crystal & symmetry & theory & result \\
\hline
yttrium palladium antimonide YPdSb & P6₃mc & r2SCAN & L* value 74; a* (CIELAB colour) -1; b* -3; C* (CIELAB color) 3 \\
Li2PuGeSe4 & P2/m & r2SCAN & volume per atom 22.6 Å³ per atom \\
rubidium lithium uranium selenide RbLiUSe₃ & Cmcm & r2SCAN+rVV10 shifted to the HSE06 gap & refractive index n along [100] at λ = 589 nm 2.44; refractive index along the b axis at 589 nm 2.17; n (E ∥ c, λ = 589 nm) 2.46 \\
copper niobium sulfide CuNb₂S₄ & P3m1 & r2SCAN+rVV10 & worst-axis resistivity scaling figure of merit ρ0 × λ 796 ×10⁻¹⁶ Ω m²; degree of spin polarization of the current -3 % \\
CaPdF5 & C2/c & r2SCAN shifted to the HSE06 gap & static refractive index n(0) 1.74; high-frequency dielectric constant 3.01; refractive index at 589 nm 1.86; Δn(λ → ∞) 0.340; Δn(589 nm) 0.587; direct absorption onset at α = 1 μm⁻¹ 3.00 eV \\
intermetallic BaCaPt₂Sn₄ & Amm2 & r2SCAN & unscreened free-electron (Drude) plasma energy 4.24 eV; smallest principal value of unscreened ħω_p 3.83 eV; lowest-energy plasmon 12.37 eV; solar absorptance of an opaque sample 47 %; daylight transmittance of a 10 nm film 30 %; hyperbolic window width 0.00 eV \\
ABW-type CsAlSiO₄ & - & HSE06 & calculated energy band gap 6.40 eV \\
potassium copper vanadium telluride K₂CuVTe₄ & Fddd & r2SCAN+rVV10 & mean Bader charge on potassium atoms 0.82 e; mean Bader charge on copper atoms 0.18 e; mean Bader charge on vanadium atoms 1.15 e; mean Bader charge on tellurium atoms -0.74 e \\
Mg4CuAu3 & R-3m & r2SCAN & electronic DOS at the Fermi energy 0.28 per eV per atom \\
intermetallic NbWCr₂ & Fm3̄m & r2SCAN & modulus of the Nb atomic spin moment with SO coupling 0.21 μ_B; modulus of the W atomic spin moment with SO coupling 0.26 μ_B; modulus of the Cr atomic spin moment with SO coupling 0.60 μ_B; total spin magnetization with SOC 0.62 μB per formula unit \\
potassium copper zinc fluoride K₄CuZn₃F₁₂ & I4/mmm & r2SCAN+U & E_form -2.73 eV per atom \\
intermetallic Pd₁₂ZnBi₃ & P4/mmm & r2SCAN & single-crystal elastic constant C11 197 GPa; single-crystal elastic constant C12 122 GPa; single-crystal elastic constant C13 126 GPa; single-crystal elastic constant C33 186 GPa; single-crystal elastic constant C44 57.3 GPa; single-crystal elastic constant C66 46.3 GPa \\